## NiPt2 (I4/mmm), (001) surface, ending in Pt over Ni
r²SCAN results
tensile surface stress averaged over directions: 3.6 N/m

## Zr₃Fe (C2/m, monoclinic), (0 0 1) surface, Zr termination above Fe
r²SCAN results
tensile surface stress averaged over directions: 1.1 N/m

## Mg2Ni3Si (R-3m), (01-12) surface, ending in half a plane of NiSi over Mg
r²SCAN results
tensile surface stress averaged over directions: 1.5 N/m

## SmMn₂Si₂ (I4/mmm, tetragonal), (1 0 3) surface, Mn termination above Si
r²SCAN results
tensile surface stress averaged over directions: 0.7 N/m

## YZnGa (P6₃/mmc, hexagonal), (101̄0) surface, ZnGa termination above 2 Y
r²SCAN results
tensile surface stress averaged over directions: 2.2 N/m

## La₂PtAs₂ (P6₃/mmc, hexagonal), (101̄0) surface, As (out of La₂As) termination above 2 La (out of La₂As) and Pt₂As₂
r2SCAN+rVV10 results
tensile surface stress averaged over directions: 1.0 N/m

## Cu₃Al (Pmmn, orthorhombic), (1 0 0) surface, Cu₃Al termination above Cu₃Al
r²SCAN results
tensile surface stress averaged over directions: 2.8 N/m

## C15 SrPd₂, (1 1 1) surface, half a plane of Pd termination above Sr
r²SCAN results
tensile surface stress averaged over directions: 2.2 N/m

## Pr₃TiSb₅ (P6₃/mcm, hexagonal), (101̄1) surface, half a plane of PrSb termination above Sb
r2SCAN+rVV10 results
tensile surface stress averaged over directions: 0.7 N/m

## HfMnSb₂ (P3̄m1, trigonal), (0001) surface, half a plane of Mn termination above Sb
r²SCAN results
tensile surface stress averaged over directions: -0.1 N/m

## Mg₅CoO₆ (C2/m, monoclinic), (1 3 1) surface, Mg₅CoO₆ termination above Mg₅CoO₆
r2SCAN+U results
tensile surface stress averaged over directions: 3.6 N/m

## Er₃FeSi₃ (C2/m, monoclinic), (2 0 1̄) surface, Er termination above Er₂Si
r²SCAN results
tensile surface stress averaged over directions: 1.0 N/m

## ordered Ta₀.₇₅Nb₀.₂₅C (Cmmm, orthorhombic), (2 0 1) surface, Ta₃NbC₄ termination above Ta₃NbC₄
r²SCAN results
tensile surface stress averaged over directions: 4.6 N/m

## D8m pentatungsten trisilicide, (1 0 1) surface, W termination above Si
r²SCAN results
tensile surface stress averaged over directions: 3.1 N/m

## CaBiS₂F (P4/nmm, tetragonal), (1 1 2) surface, CaS termination above Bi
r2SCAN+rVV10 results
tensile surface stress averaged over directions: 0.2 N/m

## ScFe₆Ge₄ (R3̄m, rhombohedral), (101̄1) surface, half a plane of Sc termination above FeGe
r²SCAN results
tensile surface stress averaged over directions: 1.6 N/m

## lithium hexafluorostannate (P4₂/mnm, tetragonal), (1 0 1) surface, F termination above Li
r²SCAN results
tensile surface stress averaged over directions: -0.2 N/m

## potassium hexafluorotitanate (P3̄m1, trigonal), (0001) surface, K termination above 3 F
r²SCAN results
tensile surface stress averaged over directions: -0.1 N/m

## YAuSi (P6₃/mmc, hexagonal), (101̄0) surface, Au (out of AuSi) termination above Si (out of AuSi) and 2 Y
r²SCAN results
tensile surface stress averaged over directions: 0.5 N/m

## GdNiIn₂ (Cmcm, orthorhombic), (0 0 1) surface, In termination above GdNi
r²SCAN results
tensile surface stress averaged over directions: 1.9 N/m

## CaV₄O₁₀ (Pmm2, orthorhombic), (0 1 0) surface, half a plane of O termination above VO
r²SCAN results
tensile surface stress averaged over directions: -0.4 N/m

## HfTaCr₄ (F4̄3m, cubic), (1 1 0) surface, half a plane of Cr termination above HfTaCr₂
r²SCAN results
tensile surface stress averaged over directions: 3.1 N/m

## TmIr₂ (Fd3̄m, cubic), (3 1 1) surface, half a plane of Ir termination above Tm
r²SCAN results
tensile surface stress averaged over directions: 2.9 N/m

## bismuth selenide (C2/m, monoclinic), (0 0 1) surface, 2 Se termination above Bi
r2SCAN+rVV10 results
tensile surface stress averaged over directions: 0.1 N/m